Calculated properties

formula  space group  system  method  remark  result
a shorted capacitor of polar (Pca21) Hf0.5Zr0.5O2 (001) between N-ended TiN(111) electrodes  -  8 cation planes thick, ordered alloy, rock-salt TiN strained to fit the film, abrupt single-domain model, polarization counted from cubic fluorite, with 1/2 O added for each outermost cation at its top interface, polarized away from the top interface, at the interface that the polarization points away from  r2SCAN+rVV10  not checked against measurements; an electrode reconstructed  interface distance d from the film's terminal cations to the electrode's first atomic layer 3.86 Å; Δz_buckling (first electrode layer) 1.06 Å; electrode Bader charge (half nearest the interface) 5.69 e/nm²; Bader atomic charge averaged over the film's outermost O atoms -1.24 e; maximum protrusion of film oxygen beyond the film's outermost cations 1.77 Å
the product complex of the gas-phase abstraction TiF4 + GeH3 → TiF3 + GeH3F  -  doublet  ωB97X-D3(BJ)  -  Ti-F bond length (bond that breaks during the reaction) 2.07 Å; Mayer bond index of the Ti-F bond that the reaction cleaves 0.28; Ge–F separation for the bond created by the reaction 1.84 Å; Mayer bond index of the Ge-F bond that the reaction creates 0.61
N2O* dissociation to N2* + O* on CH2CHCH2/Ir(111) with 2.9 CH2CHCH2 species/nm²  -  lateral cell area: 1.03 nm²  optB88-vdW//rev-vdW-DF2  not checked against measurements  surface reaction energy ΔE, each adsorbate in its own cell -1.94 eV
amorphous InGaZnO4 (cooled at 3 K/ps)  -  O atom (bonded to 3 Ga; 2.21 Å from the defect) at an O vacancy with one H 3.7 Å away (charge -1; as H on metal; the missing O was bonded to 1 In, 1 Ga and 2 Zn; the metals nearest to the vacant site are Ga at 1.2 Å, Ga at 1.7 Å, Ga at 2.8 Å, Zn at 3.0 Å and In at 3.3 Å)  LAK on r2SCAN geometries  such values missed their lab check; a learned potential made the glass; it may ionize in a larger cell; metals trap two of the electrons, and in HSE06 such forms are almost never as stable as charge +1  ¹⁷O quadrupolar coupling constant C_Q 5.40 MHz
rearranged form of bare β-Si3N4(0001)  -  recoil ejection of Si from the surface, kick 50° from the outward normal at a random open azimuth to the Si atom, which has 3 Si-N bonds to the surface and lies 0.66 Å below the highest atom, 1.50 nm² cell at 0 K  r²SCAN  on a coarse k-mesh that may miss the band edges  calculated slab band gap before the recoil 3.23 eV
α-aluminum oxide  R-3c, no. 167  O-Ga pair (O_i–Ga_Al), charge +1, spin 1/2, about C1 symmetry, nucleus: Al with 6 O at 1.76 to 1.96 Å, 1.77 Å from the atom with the most spin  DD-PBE0 on HSE06 geometries  the isotropic part lacks core polarization  ²⁷Al Fermi contact coupling A_iso -18.0 MHz; axial part b of the aluminum-27 hyperfine interaction (A∥ = A_iso + 2b) 1.89 MHz
hydroxylated monoclinic-phase HfO2 (-111), OH site density 2.3 per nm² terminal plus 2.3 per nm² bridging  -  reaction O-H* + V(NMe2)4 → O-V(NMe2)3* + HNMe2 (first ligand exchange), lateral cell area of 1.31 nm²  ωB97M-V//r2SCAN+rVV10  r2SCAN+rVV10 missed its lab check on barriers; a lower path may exist  Ea (relative to the adsorbed state) 0.38 eV; apparent barrier referenced to separated reactants -1.11 eV; Ea,rev (from adsorbed products) 1.11 eV
Aurivillius-phase strontium bismuth tantalate  Cmc21, no. 36  interstitial Mn atom (Mn_i)  r²SCAN  a lower state may be missing  local magnetic moment on the Mn atom in charge state +1, within its PAW sphere 3.96 Bohr magnetons
silicon (Si)  -  Te-Sn pair (Te_Si–Sn_Si), charge +1, spin 1/2, about C3v symmetry, nucleus: Si with 4 Si at 2.35 to 2.36 Å, 4.49 Å from the atom with the most spin, mean of 3 alike  PBEsol on HSE06 geometries  probably depends on the cell's size  site spin magnetisation (Voronoi-cell integration) 0.002 electrons
adsorbate-free Cu (111) facet  -  surface Cu atom (bonded to H and 9 Cu, and to Ge of the adsorbate; 0.1 Å above the adsorbate-free surface's top heavy atom; one of 2 alike) beside the adsorbed product of the step GeH4 → GeH3* + H*, adsorbed at an areal density of 1.14/nm²  r2SCAN on r2SCAN+rVV10 geometries  the product may have lower forms  initial-state Bader charge of Cu (no core hole) 0.10 e; final-state Bader charge of Cu, including the core-hole charge 0.61 e; CLS_max − CLS_min for Cu 2p3/2 over like atoms (initial state) 0.23 eV
surface formed by adsorbing HBr on bare MgO(100) at an areal density of 2.8 nm⁻²  -  A = 1.41 nm² per surface cell  r2SCAN+rVV10  a rebuilt layer, which a real surface needn't reach  mean q_Bader(Mg) before modification, lifted surface Mg bonded to 3 added Br atoms 1.74 e; mean Bader charge of lifted surface Mg bonded to 3 Br from the added atoms, after modification 1.69 e
aqueous conversion of [MoO(C2H6O7P2)(OH)(H2O)2] (octahedral, doublet, ligand bound by 2 phosphoryl O, protonated at alcohol O and phosphoryl O ×2) to [MoO(C2H6O7P2)(OH)(H2O)] (square pyramidal, doublet, ligand bound by 2 phosphoryl O, protonated at alcohol O and phosphoryl O ×2)  -  balanced by liquid water; ligand, in any protonation state: 1-hydroxyethane-1,1-diphosphonate  ωB97M-V/SMD//B3LYP-D4 with 12 explicit outer waters and a learned potential's vibrations  not checked against measurements; unsure by about 10 kJ/mol  standard free energy change ΔG° at 25 °C 10.0 kJ mol⁻¹